1. O vacancy holding two H in amorphous InGaZnO4 (cooled at 3 K/ps), mean of the values at the individual sites: HISS (remark: a learned potential made the glass; not checked against measurements) reaction energy per H of filling the vacancy from H2 gas (negative if favourable) (charge 0 when empty and 0 when filled, Fermi level at the conduction band minimum) 0.09 eV, reaction energy per H of filling the vacancy from H2 gas (negative if favourable) (charge +2 when empty and 0 when filled, Fermi level at the conduction band minimum) -0.27 eV
2. one H sitting in an O vacancy of amorphous In-Ga oxide having In:Ga = 1:1, mean of the values at the individual sites: HSE06 (relaxed in HSE06) (remark: a learned potential made the glass; not checked against measurements) reaction energy per H of filling the vacancy from H2 gas (negative if favourable) (charge 0 when empty and +1 when filled, Fermi level at the conduction band minimum) -0.23 eV, reaction energy per H of filling the vacancy from H2 gas (negative if favourable) (charge +2 when empty and +1 when filled, Fermi level at the conduction band minimum) -0.34 eV
3. an O vacancy holding two H in amorphous In-Ga-Zn oxide (In:Ga:Zn = 1:1:4), mean over sites: HISS (remark: a learned potential made the glass; not checked against measurements) reaction energy per H of filling the vacancy from H2 gas (negative if favourable) (charge 0 when empty and 0 when filled, Fermi level at the conduction band minimum) -0.08 eV, reaction energy per H of filling the vacancy from H2 gas (negative if favourable) (charge +2 when empty and 0 when filled, Fermi level at the conduction band minimum) -0.57 eV
4. O vacancy with two H inside, in amorphous InZnO (cation ratio In:Zn = 1:1), mean of the values at the individual sites: hybrid DFT (HSE06) (remark: a learned potential made the glass; not checked against measurements) reaction energy per H of filling the vacancy from H2 gas (negative if favourable) (charge 0 when empty and 0 when filled, Fermi level at the conduction band minimum) 0.33 eV, reaction energy per H of filling the vacancy from H2 gas (negative if favourable) (charge +2 when empty and 0 when filled, Fermi level at the conduction band minimum) 0.61 eV
5. an O vacancy holding one H in amorphous In-Ga-Zn oxide (In:Ga:Zn = 1:3:2), mean over sites: HSE06 (relaxed in HSE06) (remark: a learned potential made the glass; not checked against measurements) reaction energy per H of filling the vacancy from H2 gas (negative if favourable) (charge 0 when empty and +1 when filled, Fermi level at the conduction band minimum) 0.06 eV, reaction energy per H of filling the vacancy from H2 gas (negative if favourable) (charge +2 when empty and +1 when filled, Fermi level at the conduction band minimum) -0.77 eV
6. one H sitting in an O vacancy of amorphous In-Zn oxide having In:Zn = 1:2, mean of the values at the individual sites: HISS (remark: a learned potential made the glass; not checked against measurements) reaction energy per H of filling the vacancy from H2 gas (negative if favourable) (charge 0 when empty and +1 when filled, Fermi level at the conduction band minimum) -0.45 eV, reaction energy per H of filling the vacancy from H2 gas (negative if favourable) (charge +2 when empty and +1 when filled, Fermi level at the conduction band minimum) -0.73 eV
7. one H atom captured in an O vacancy in a-InGaZnO_x (In:Ga:Zn = 3:1:1), average over 3 sites with 3 In around the site: hybrid DFT (HSE06) (remark: a learned potential made the glass; not checked against measurements) reaction energy per H of filling the vacancy from H2 gas (negative if favourable) (charge 0 when empty and +1 when filled, Fermi level at the conduction band minimum) -0.20 eV, reaction energy per H of filling the vacancy from H2 gas (negative if favourable) (charge +2 when empty and +1 when filled, Fermi level at the conduction band minimum) -0.22 eV
8. an O vacancy holding one H in amorphous In-Ga oxide (In:Ga = 3:1), mean over sites: HSE06 (relaxed in HSE06) (remark: a learned potential made the glass; not checked against measurements) reaction energy per H of filling the vacancy from H2 gas (negative if favourable) (charge 0 when empty and +1 when filled, Fermi level at the conduction band minimum) -0.49 eV, reaction energy per H of filling the vacancy from H2 gas (negative if favourable) (charge +2 when empty and +1 when filled, Fermi level at the conduction band minimum) 0.00 eV
9. one H sitting in an O vacancy of amorphous In-Zn oxide having In:Zn = 1:3, mean of the values at the individual sites: DD-PBE0 (remark: a learned potential made the glass; not checked against measurements) reaction energy per H of filling the vacancy from H2 gas (negative if favourable) (charge 0 when empty and +1 when filled, Fermi level at the conduction band minimum) -0.33 eV, reaction energy per H of filling the vacancy from H2 gas (negative if favourable) (charge +2 when empty and +1 when filled, Fermi level at the conduction band minimum) -0.65 eV
10. O vacancy with two H inside, in amorphous GaZnO (cation ratio Ga:Zn = 2:1), mean of the values at the individual sites: HSE06 (relaxed in HSE06) (remark: a learned potential made the glass; not checked against measurements) reaction energy per H of filling the vacancy from H2 gas (negative if favourable) (charge 0 when empty and 0 when filled, Fermi level at the conduction band minimum) 0.09 eV, reaction energy per H of filling the vacancy from H2 gas (negative if favourable) (charge +2 when empty and 0 when filled, Fermi level at the conduction band minimum) -0.44 eV
11. an O vacancy holding one H in amorphous In-Ga-Zn oxide (In:Ga:Zn = 5:1:3), mean over sites: DD-PBE0 (remark: a learned potential made the glass; not checked against measurements) reaction energy per H of filling the vacancy from H2 gas (negative if favourable) (charge 0 when empty and +1 when filled, Fermi level at the conduction band minimum) -0.28 eV, reaction energy per H of filling the vacancy from H2 gas (negative if favourable) (charge +2 when empty and +1 when filled, Fermi level at the conduction band minimum) -0.46 eV